Computed values

Q: What does MACE-MPA-0+D3(BJ) (machine-learned potential) give for hexagonal B4N3As (space group P-6m2)?
A: The volume per atom is 12.0 Å³/atom.

Q: What does DFT (PBEsol) give for orthorhombic ScPb2TaO6 (space group Amm2) (uniaxial ε_[001] = +1%, ε_⊥ = 0)?
A: The strain-induced change in total energy is 0.675 meV per atom and the longitudinal stress in uniaxial tension (+) or compression (−) is 1.612 GPa.

Task: estimate the PET-OMat-S (machine-learned potential) result for A15 Ta3Ge.
Answer: volume per atom 17.4 Å³/atom

Task: estimate the r2SCAN meta-GGA result for NbSi6C7 (space group R3m) (+2% biaxial strain in the (0001) plane).
Answer: volume per atom 11.3 Å³/atom

Q: What does r2SCAN meta-GGA give for orthorhombic TiWSi4 (space group Amm2)?
A: The longest Ti–X distance (X = first-shell neighbor) is 2.702 angstrom.

Q: What does DFT (PBE) give for 2H-SiC?
A: The calculated minimum vertical band gap is 3.962 eV.
Measurements on SiC (3C, F-43m) find a smallest direct gap of 6.0 eV (298 K).

Task: estimate the r2SCAN+D3(BJ) result for trigonal WSeTe (space group P-3m1).
Answer: a 3.415 angstrom, cell length c 13.62 angstrom, D_calc 9.426 g cm⁻³, mean nearest-neighbor separation 2.601 angstrom, shortest Te–neighbor distance in the first coordination shell 2.709 angstrom and longest Te–X distance (X = first-shell neighbor) 2.709 angstrom

Task: estimate the DFT (PBEsol) result for tetragonal PbCdSTe (space group P4/mmm).
Answer: volume per atom 26.8 Å³/atom

Q: What does DFT-LDA give for Cs2PdBr3Cl (space group Amm2)?
A: The harmonic average of the effective mass of holes over crystal directions is 3.160 m₀.

Task: estimate the vdW-DF-C09 result for tetragonal HfZr2SiO8 (space group P-4m2) (remark: doubtful: it includes the strain energy of another functional's geometry).
Answer: E_form -3.26 eV/atom

Q: What does r2SCAN meta-GGA give for tetragonal Hf5Nb3C8 (space group P4mm) (remark: doubtful: it includes the strain energy of another functional's geometry)?
A: The configurational energy relative to the ordered P4/mmm structure containing 17% unlike pairs is -4.980 meV per atom.

Task: estimate the DFT-LDA result for orthorhombic GeSiO4 (space group Cmmm).
Answer: volume per atom 8.4 Å³/atom

Q: What does DFT (PBE) give for NbW2MoSi8 (space group Cmmm) (remark: doubtful: it includes the strain energy of another functional's geometry)?
A: The E_form is -0.40 eV/atom.

Task: estimate the DFT (PBEsol) result for monoclinic B6N3AsP2 (space group Cm) (+1% biaxial strain parallel to (001)).
Answer: N(E) within ~0.4 eV of E_F 0.039 states/eV per atom, strain-induced change in total energy 3.324 meV per atom and half-trace of the in-plane stress tensor (compression negative) 5.864 GPa

Task: estimate the DFT (PBE) result for hexagonal CoAg2Cu (space group P-6m2) (-0.5% biaxial strain parallel to (0001)).
Answer: volume per atom 14.7 Å³/atom

Q: What does PET-OMat-S (machine-learned potential) give for ilmenite NaBiO3 (space group R-3) (+5.4% shear deformation between [11-20] and [1-100])?
A: The strain-induced change in total energy is 5.005 meV per atom and the shear stress σ_s is 1.965 GPa.

Task: estimate the DFT (PBE) result for monoclinic Nb4CN3 (space group Pm) (-1.5% biaxial strain parallel to (100)).
Answer: calculated bandgap energy 0.00 eV

Q: What does MACE-MPA-0 (machine-learned potential) give for monoclinic SnGeSiO6 (space group P2)?
A: The volume per atom is 17.6 Å³/atom.

Q: What does DFT (PBE) give for rhombohedral Si2GeSn (space group R3m) (uniaxially strained by +1% along [0001])?
A: The volume per atom is 25.0 Å³/atom.

Task: estimate the vdW-DF-C09 result for tetragonal PbSn4Se5 (space group I4/mmm) (uniaxial ε_[100] = +2.25%, ε_⊥ = 0).
Answer: calculated bandgap energy 0.00 eV

Task: estimate the CHGNet 0.3.0+D3(BJ) (machine-learned potential) result for MgHgI4 (space group P-4m2) (+0.75% biaxial strain in the (001) plane).
Answer: volume per atom 39.2 Å³/atom

Task: estimate the PET-OMat-S (machine-learned potential) result for orthorhombic Mo2Re (space group Fmmm) (+2% biaxial strain parallel to (001)).
Answer: strain-induced change in total energy 15.28 meV per atom and half-trace of the in-plane stress tensor (compression negative) 7.593 GPa

Q: What does DFT (PBE) give for L12 MnNi3 (space group Pm-3m) (-0.5% biaxial strain in the (111) plane)?
A: The Fermi-level density of states is 0.947 states/eV per atom, the Fermi-surface average of v_F is 2.542 10⁵ m/s, the spin polarization near E_F is 4.45 % and the largest on-site spin moment is 2.992 μ_B.
Measurements on unstrained MnNi3 (Pm-3m) find an ordered moment of 3.18 μB (powder, for Mn, ordered, W = 0.905, neutron diffraction).

Q: What does TPSS give for rhombohedral Cd2SSe (space group R-3m)?
A: The E_form is -0.52 eV/atom.

Q: What does DFT-LDA give for rhombohedral perovskite BiAlO3 (-2.25% biaxial strain parallel to (0001))?
A: The conduction-band effective mass is 0.34 m₀.

Task: estimate the DFT (PBEsol) result for trigonal ScAlN2 (space group P3m1) (uniaxially strained by -3.6% along [11-20]) (remark: without LO-TO splitting).
Answer: highest-frequency Γ mode without LO–TO splitting 678 1/cm

Task: estimate the PET-OMat-S (machine-learned potential) result for PbSnSTe (space group P4/mmm).
Answer: shear modulus (VRH average) 21.14 GPa, isotropic Young's modulus in the Voigt–Reuss–Hill (VRH) scheme 54.69 GPa, elastic constant C11 71.66 GPa, elastic constant C12 48.12 GPa, elastic constant C13 12.73 GPa and elastic constant C33 107.3 GPa

Q: What does DFT (PBE) give for cubic SrNbO3?
A: The a is 4.062 angstrom, the D_calc is 5.661 g cm⁻³, the mean nearest-neighbor separation is 2.199 angstrom, the shortest O–neighbor distance in the first coordination shell is 2.031 angstrom and the longest O–X distance (X = first-shell neighbor) is 2.031 angstrom.
When it is measured, a = 4.023 Å (cubic perovskite).

Q: What does DFT-LDA give for zinc-blende HfC (pressurized to 4 GPa)?
A: The volume per atom is 14.9 Å³/atom.

Task: estimate the r2SCAN meta-GGA result for cubic Li2NiIn (space group F-43m) (+2.4% equibiaxial strain in (111), other strain components zero).
Answer: N(E) within ~0.2 eV of E_F 0.457 states/eV per atom and Fermi-surface average of v_F 6.940 10⁵ m/s

Q: What does GW (G₀W₀@PBE) give for B3P2As (space group I-4m2) (+1% uniaxial strain along [100], other dimensions held)?
A: The calculated minimum vertical band gap is 1.758 eV.

Task: estimate the r2SCAN meta-GGA result for monoclinic In2Al4NP5 (space group Cm).
Answer: a 20.09 angstrom, b-axis length 3.827 angstrom, cell length c 6.660 angstrom, D_calc 3.475 g cm⁻³, mean nearest-neighbor separation 2.253 angstrom and angle β between the conventional lattice vectors a and c 109.1 °